tantalum nitride (P$\bar{6}$m2, hexagonal), interstitial Ti (Ti$_\text{i}$) diffusion by r2SCAN => net Bader charge of the Ti atom in the transition state 0.66 e, Ti magnetic moment at the saddle point 0.12 μB, saddle-point relaxation volume 20.8 Å3, shortest Ti–N separation in the transition-state geometry 1.84 Å, shortest Ti–Ta separation in the transition-state geometry 2.04 Å
one Ti atom on free-standing pristine monolayer 1T-ZrS2, where it lands by r2SCAN+rVV10 => Q$_B$(Ti) 1.39 e, Hirshfeld moment on Ti 1.30 μB, total magnetisation 2 μB, shortest Ti-S distance 2.32 Å, shortest Ti-Zr distance 3.15 Å
Ir(111) with one fcc-bound O atom per four top-layer Ir atoms (2×2 periodicity), Ti atom (bonded to 4 Cl, and to O of the surface) of intact adsorbed TiCl4, coverage 0.98 per nm² by r2SCAN on r2SCAN+rVV10 geometries => Ti Bader charge (ground state) 2.00 e, Q$_{Bader}$ of Ti (final state, incl. core-hole charge) 1.64 e, Bader electrons gained by the adsorbate upon core-hole creation (overestimates the charge transfer) 1.13
Pt (Fm-3m), Ti on Pt's site at the intrinsic stacking fault on (111) by r2SCAN => Bader charge of Ti at the site nearest the fault plane 1.71 e, nearest-neighbour distance of Ti at the site closest to the fault plane 2.747 Å, Bader charge on Ti in the bulk-like region far from the fault 1.71 e, nearest-neighbor distance of Ti far from the fault 2.734 Å, relaxation volume Ω$_{rel}$ in the bulk-like region distant from the fault -0.9 Å3
bare TiN(100) surface, surface Ti atom (bonded to 5 N, and to Si of the adsorbate; level with the adsorbate-free surface's top heavy atom) beside intact adsorbed SiH2I2, coverage 0.86 per nm² by r2SCAN on r2SCAN+rVV10 geometries (remark: partly dissociated, with a bond stretched by over 18%) => Ti Bader charge (ground state) 1.82 e, Q$_{Bader}$ of Ti (final state, incl. core-hole charge) 1.43 e
silicon (Fd$\bar{3}$m, cubic), titanium on a silicon site at a coherent twin boundary (CTB) on (111), charge 0 by r2SCAN (VASP) => Bader charge of Ti at the site nearest the fault plane 1.2 e, d$_{min}$(Ti–Si) at the site closest to the fault plane 2.496 Å, off-center displacement of Ti at the site closest to the fault plane 0.02 Å, Bader charge on Ti in the bulk-like region far from the fault 1.2 e, minimum Ti–Si distance far from the fault plane 2.503 Å, off-center displacement of Ti far from the fault 0.00 Å
α-cristobalite SiO2(101) with 4.9 single silanols per nm², Ti atom (bonded to 4 Br, and to O of the surface) of intact adsorbed TiBr4, coverage 0.61 per nm² by r2SCAN on r2SCAN+rVV10 geometries => Ti Bader charge (ground state) 1.90 e, Q$_{Bader}$ of Ti (final state, incl. core-hole charge) 1.61 e, Bader electrons gained by the adsorbate upon core-hole creation (overestimates the charge transfer) 0.12
MIM structure with a monoclinic HfO$_2$(010) dielectric and TiN(001) electrodes, Ti atom (bonded to 5 N at 1.99 to 2.14 Å and 1 F at 2.16 Å; bonded to the added F; in the electrode's outer plane) at interstitial F (2.0 Å into the monoclinic HfO2(010) from the electrode's outer plane) in a stack by r2SCAN (remark: one small model of the interface; the stack has a lower, rebuilt form; includes a wider rearrangement of the stack; atoms move off their sites) => Ti Bader charge (ground state) 1.88 e
monoclinic ZrO$_2$(010) slab contacted on both sides by TiN(001), with a surplus of 5.5 O atoms nm⁻², Ti atom (bonded to 3 O at 1.88 to 2.54 Å and 4 N at 1.97 to 2.38 Å; 2.4 Å from the defect's centre; in the electrode's outer plane) at an N vacancy (in the electrode's outer plane) in a stack by r2SCAN (remark: one small model of the interface; includes a wider rearrangement of the stack; atoms move off their sites) => Ti Bader charge (ground state) 2.07 e
ditantalum nitride (P$\bar{3}$1m, trigonal), point defect Ti$_\text{i}$ by r2SCAN => net Bader charge of titanium 0.69 e, μ(Ti) 0.0 μB, relaxation volume 21.1 Å3, minimum Ti-N distance 1.98 Å, minimum Ti-Ta distance 2.16 Å
Ti adatom on free-standing O-doped 1H-TaS$_2$ monolayer (one upper-face S replaced by O), where it lands from above by rev-vdW-DF2 => Q$_B$(Ti) 1.40 e, Hirshfeld moment on Ti 0.00 μB, total magnetisation 0 μB, shortest Ti-O distance 1.88 Å, shortest Ti-S distance 2.27 Å, shortest Ti-Ta distance 2.79 Å
anatase titanium dioxide, F$_\text{O}$–V$_\text{Ti}$ pair, charge -3, atom: Ti with 5 O at 1.81 to 2.15 Å and 1 F at 1.97 Å, 2.0 Å from the defect by r2SCAN => net Bader charge on Ti in the ground state 2.31 e, Bader charge difference Δq of Ti (defective minus pristine crystal) -0.02 e